{"formula": "Ti6MoRu", "sg": "I4/mmm", "xc": "DFT (r2SCAN)", "cell volume per atom [Å³/atom]": 16.3}